{"compound": "clean α-Al₂O₃(0001) surface", "system": "Cl atom (in Cl3Si; bonded to Si) of the adsorbed product of the step SiCl3* → SiCl2* + Cl* (earlier: Si2Cl6 dissociates at its bond to SiCl3; SiCl3 = trichlorosilyl), coverage 0.73 per nm²", "method": "r2SCAN+rVV10", "remark": "the product may have lower forms", "Cl-Si bond distance [Å]": 2.09, "vertical distance above the highest heavy atom of the adsorbate-free surface [Å]": 4.8}
{"compound": "AlN(10-10) with one OH on each surface Al atom and one H on each surface N atom", "system": "Cl atom (bonded to Si; accepting an H bond from N; one of 2 alike) of intact adsorbed SiH2Cl2, coverage 1.08 per nm²", "method": "r2SCAN+rVV10", "remark": "the surface is metastable, as it has a lower form", "Cl-Si bond distance [Å]": 2.26, "H···A distance as acceptor A in N–H···A [Å]": 2.48, "vertical distance above the highest heavy atom of the adsorbate-free surface [Å]": 1.6}